Computed values

At the HSE06@PBE level, a (001)-oriented orthorhombic cesium triiodide surface (Pnma) (slab thickness = 15.1 Å) shows an IP of 6.6 eV. According to r2SCAN, Ga substituting for Pb in galena (PbS) (Fm-3m) (1 in 16) has a computed E_gap (HOMO-LUMO) of 0.000 eV. According to PBEsol, Ti substituting for Ta in tetragonal TaNbCo6 (P4/mmm) (site fraction 1/4) has a near-Fermi-level density of states (DOS, window half-width ≈ 0.4 eV) of 1.096 states/eV per atom. At the PBEsol level, a neutral In vacancy in trigonal InBPAs (P3m1) (36 atoms/cell) shows a near-Fermi-level density of states (DOS, window half-width ≈ 0.4 eV) of 0.150 states/eV per atom. According to PBE, the (100) surface of CoFe (C2/m) (4.2 Å film) has an average nearest-neighbor distance of 2.412 Å, a geometric slab thickness excluding atomic radii of 2.781 Å and a shortest nearest-neighbor distance of 2.391 Å. At the r2SCAN level, W substituting for Ta (site 1 of 3) in triclinic Zr2Ta5C7 (P-1) (site fraction 1/10) shows a near-Fermi-level density of states (DOS, window half-width ≈ 0.4 eV) of 0.289 states/eV per atom. According to r2SCAN+rVV10, Sb substituting for Ge in tetragonal Pd2GeSi (P4mm) (site fraction 1/8) has a near-Fermi-level density of states (DOS, window half-width ≈ 0.4 eV) of 0.275 states/eV per atom. According to PBEsol, a sheet of ZrSnS2Se2 has a unit-cell edge length a of 3.687 Å, a cell length b of 6.544 Å, an average nearest-neighbor distance of 2.606 Å, a vertical height h between the lowest and highest atoms of 3.231 Å and an average nearest-neighbor distance around Se (CN = 3) of 2.693 Å.